{"formula": "amorphous In-Ga-Zn oxide (In:Ga:Zn = 1:3:6)", "case": "Zn atom (bonded to 5 O at 1.99 to 2.40 Å), defect-free, quenched sample 8", "xc": "r²SCAN with semicore states", "remark": "such values missed their lab check; a learned potential made the glass", "zinc-67 quadrupolar coupling C_Q [MHz]": 9.7}
{"formula": "non-crystalline Ga-Zn oxide of metal composition Ga:Zn = 1:5", "case": "Zn atom (neighbours O at 1.90, 1.95 and 1.99 Å; nearest metal Zn at 2.82 Å; 2.63 Å from the defect) at interstitial H (charge +1; as a hydroxyl; nearest metals Zn at 2.4 Å, Zn at 2.5 Å, Zn at 2.6 Å, Zn at 2.6 Å and Ga at 2.8 Å)", "xc": "r2SCAN", "remark": "such values missed their lab check; a learned potential made the glass", "zinc-67 quadrupolar coupling C_Q [MHz]": 42.0, "EFG tensor asymmetry": 0.43}
{"formula": "non-crystalline In-Zn oxide of metal composition In:Zn = 1:3", "case": "Zn atom (bonded to 4 O; 3.24 Å from the defect) (the lower in coupling of 2 such) at an O vacancy with one H 2.2 Å away (charge -1; as H on metal; the missing O was bonded to 1 In and 3 Zn; the metals nearest to the vacant site are Zn at 1.6 Å, In at 1.9 Å, Zn at 2.1 Å, Zn at 2.2 Å and Zn at 3.2 Å)", "xc": "LAK on r²SCAN geometries", "remark": "such values missed their lab check; a learned potential made the glass; the structure isn't a minimum in HSE06; it may ionize in a larger cell; metals trap two of the electrons, and in HSE06 such forms are almost never as stable as charge +1; the sign means little, as η is near 1", "zinc-67 quadrupolar coupling C_Q [MHz]": -26.4}
{"formula": "amorphous In-Zn oxide (In:Zn = 1:5)", "case": "Zn atom (bonded to 4 O; to 3 O without the defect; 3.12 Å from the defect) at an O vacancy (charge +2; the missing O was bonded to 1 In and 2 Zn; nearest metals In at 2.1 Å, Zn at 2.3 Å, Zn at 2.4 Å, Zn at 3.1 Å and Zn at 3.1 Å)", "xc": "HSE06 on r²SCAN geometries", "remark": "such values missed their lab check; a learned potential made the glass", "zinc-67 quadrupolar coupling C_Q [MHz]": 38.2}
{"formula": "amorphous In-Ga-Zn-O (In:Ga:Zn = 2:3:1)", "case": "Zn atom (bonded to 5 O; 2.96 Å from the defect) at interstitial H (charge +1; as a hydroxyl; nearest metals Ga at 2.3 Å, Ga at 2.5 Å, Ga at 2.5 Å, Ga at 2.9 Å and Zn at 3.0 Å)", "xc": "r2SCAN", "remark": "such values missed their lab check; a learned potential made the glass; includes a lasting rearrangement of the glass", "zinc-67 quadrupolar coupling C_Q [MHz]": -22.6, "EFG tensor asymmetry": 0.81}
{"formula": "amorphous In-Ga-Zn-O (In:Ga:Zn = 2:1:3)", "case": "Zn atom (bonded to 4 O; 3.62 Å from the defect) at an O vacancy holding one H (charge -1; as H on metal; the missing O was bonded to 2 In and 1 Ga; nearest metals In at 1.9 Å, Ga at 1.9 Å, In at 2.4 Å, Zn at 2.6 Å and Zn at 3.3 Å)", "xc": "HSE06 on r²SCAN geometries", "remark": "such values missed their lab check; a learned potential made the glass; it may ionize in a larger cell; metals trap two of the electrons, and in HSE06 such forms are almost never as stable as charge +1", "zinc-67 quadrupolar coupling C_Q [MHz]": 26.4}
{"formula": "amorphous In-Ga-Zn-O (In:Ga:Zn = 4:2:3)", "case": "Zn atom (bonded to 4 O; 3.85 Å from the defect) at an O vacancy (charge 0; the missing O was bonded to 1 In, 1 Ga and 1 Zn; nearest metals Ga at 1.7 Å, Zn at 1.9 Å, In at 2.4 Å, Zn at 3.0 Å and Zn at 3.5 Å)", "xc": "r2SCAN", "remark": "such values missed their lab check; a learned potential made the glass", "zinc-67 quadrupolar coupling C_Q [MHz]": 17.3, "EFG tensor asymmetry": 0.49}
{"formula": "amorphous In-Ga-Zn oxide (In:Ga:Zn = 1:1:2)", "case": "Zn atom (bonded to 4 O; 3.72 Å from the defect) at an O vacancy holding one H (charge -1; as H on metal; the missing O was bonded to 2 Ga and 1 Zn; nearest metals Ga at 1.5 Å, Ga at 1.7 Å, Zn at 2.1 Å, Zn at 3.2 Å and Zn at 3.4 Å)", "xc": "HSE06 on r²SCAN geometries", "remark": "such values missed their lab check; a learned potential made the glass; metals trap two of the electrons, and in HSE06 such forms are almost never as stable as charge +1", "zinc-67 quadrupolar coupling C_Q [MHz]": -14.5}
{"formula": "non-crystalline Ga-Zn oxide of metal composition Ga:Zn = 2:1", "case": "Zn atom (bonded to 4 O; 3.01 Å from the defect) at an O vacancy holding one H (charge -1; as H on metal; the missing O was bonded to 3 Ga; nearest metals Ga at 1.5 Å, Ga at 1.7 Å, Ga at 2.1 Å, Zn at 3.6 Å and Ga at 3.6 Å)", "xc": "LAK on r²SCAN geometries", "remark": "such values missed their lab check; a learned potential made the glass; metals trap two of the electrons", "zinc-67 quadrupolar coupling C_Q [MHz]": 17.7}
{"formula": "amorphous In-Ga-Zn-O (In:Ga:Zn = 5:1:3)", "case": "Zn atom (bonded to 4 O; 2.99 Å from the defect) at an O vacancy holding two H (charge 0; as two H on metals; the missing O was bonded to 2 In and 2 Zn; nearest metals In at 2.1 Å, Zn at 2.3 Å, In at 2.4 Å, Zn at 2.6 Å and Zn at 3.7 Å)", "xc": "LAK on r²SCAN geometries", "remark": "such values missed their lab check; a learned potential made the glass", "zinc-67 quadrupolar coupling C_Q [MHz]": -23.9}
{"formula": "amorphous In-Ga-Zn-O (In:Ga:Zn = 5:1:6)", "case": "Zn atom (bonded to 4 O; 2.76 Å from the defect) at interstitial H (charge -1; as a hydroxyl; nearest metals Zn at 2.3 Å, Zn at 2.4 Å, Zn at 2.5 Å, In at 2.5 Å and Zn at 2.8 Å)", "xc": "LAK on r²SCAN geometries", "remark": "such values missed their lab check; a learned potential made the glass; it may ionize in a larger cell; metals trap two of the electrons, and in HSE06 such forms are almost never as stable as charge +1", "zinc-67 quadrupolar coupling C_Q [MHz]": -15.0}
{"formula": "amorphous Ga-Zn oxide (Ga:Zn = 1:2)", "case": "Zn atom (bonded to 4 O; 3.55 Å from the defect) at interstitial H (charge -1; as a hydroxyl; nearest metals Zn at 2.4 Å, Ga at 2.6 Å, Zn at 2.6 Å, Ga at 2.6 Å and Zn at 3.0 Å)", "xc": "LAK on r²SCAN geometries", "remark": "such values missed their lab check; a learned potential made the glass; metals trap two of the electrons, and in HSE06 such forms are almost never as stable as charge +1; the sign means little, as η is near 1", "zinc-67 quadrupolar coupling C_Q [MHz]": 22.9}
{"formula": "amorphous In-Ga-Zn-O (In:Ga:Zn = 1:2:1)", "case": "Zn atom (bonded to 4 O at 1.90 to 2.17 Å), undefected host, quenched structure no. 7", "xc": "r²SCAN with semicore states", "remark": "such values missed their lab check; a learned potential made the glass", "zinc-67 quadrupolar coupling C_Q [MHz]": 27.3}
{"formula": "amorphous In-Ga-Zn-O (In:Ga:Zn = 1:1:4)", "case": "Zn atom (bonded to 5 O; 3.80 Å from the defect) at interstitial H (charge -1; as a hydroxyl; nearest metals Zn at 2.5 Å, Zn at 2.7 Å, Zn at 2.8 Å, Zn at 2.8 Å and Ga at 3.0 Å)", "xc": "r2SCAN", "remark": "such values missed their lab check; a learned potential made the glass; metals trap two of the electrons, and in HSE06 such forms are almost never as stable as charge +1", "zinc-67 quadrupolar coupling C_Q [MHz]": 27.0, "EFG tensor asymmetry": 0.55}
{"formula": "non-crystalline In-Zn oxide of metal composition In:Zn = 1:2", "case": "Zn atom (bonded to 5 O; to 4 O without the defect; 2.55 Å from the defect) at an O vacancy (charge 0; the missing O was bonded to 2 In and 2 Zn; nearest metals In at 1.8 Å, Zn at 1.8 Å, Zn at 2.5 Å, In at 2.7 Å and Zn at 3.1 Å)", "xc": "LAK on r²SCAN geometries", "remark": "such values missed their lab check; a learned potential made the glass", "zinc-67 quadrupolar coupling C_Q [MHz]": -25.5}
{"formula": "amorphous Ga-Zn oxide (Ga:Zn = 1:1)", "case": "Zn atom (bonded to 4 O at 1.85 to 2.03 Å), defect-free, quenched sample 7", "xc": "LAK on r²SCAN geometries", "remark": "such values missed their lab check; a learned potential made the glass", "zinc-67 quadrupolar coupling C_Q [MHz]": -23.6}
{"formula": "amorphous In-Ga-Zn-O (In:Ga:Zn = 3:1:1)", "case": "Zn atom (bonded to 4 O at 1.84 to 2.17 Å), undefected host, quenched structure no. 5", "xc": "LAK on r²SCAN geometries", "remark": "such values missed their lab check; a learned potential made the glass", "zinc-67 quadrupolar coupling C_Q [MHz]": -32.4}
{"formula": "amorphous In-Ga-Zn oxide (In:Ga:Zn = 2:1:2)", "case": "Zn atom (bonded to 4 O at 1.95 to 2.12 Å), defect-free, quenched sample 5", "xc": "r²SCAN with semicore states", "remark": "such values missed their lab check; a learned potential made the glass", "zinc-67 quadrupolar coupling C_Q [MHz]": 20.1}
{"formula": "non-crystalline In-Zn oxide of metal composition In:Zn = 1:1", "case": "Zn atom (neighbours O at 1.88, 1.90 and 1.91 Å; nearest metal Zn at 2.70 Å; 2.88 Å from the defect) at interstitial H (charge +1; as a hydroxyl; nearest metals Zn at 2.5 Å, Zn at 2.5 Å, In at 2.6 Å, Zn at 2.9 Å and Zn at 2.9 Å)", "xc": "r2SCAN", "remark": "such values missed their lab check; a learned potential made the glass", "zinc-67 quadrupolar coupling C_Q [MHz]": 53.9, "EFG tensor asymmetry": 0.09}
{"formula": "amorphous In-Zn oxide (In:Zn = 5:1)", "case": "Zn atom (bonded to 5 O; to 4 O without the defect; 2.65 Å from the defect) at an O vacancy holding one H (charge +1; as H on metal; the missing O was bonded to 2 In and 1 Zn; nearest metals Zn at 1.9 Å, In at 2.2 Å, In at 2.6 Å, Zn at 2.7 Å and In at 3.3 Å)", "xc": "r2SCAN", "remark": "such values missed their lab check; a learned potential made the glass; includes a lasting rearrangement of the glass", "zinc-67 quadrupolar coupling C_Q [MHz]": -19.6, "EFG tensor asymmetry": 0.41}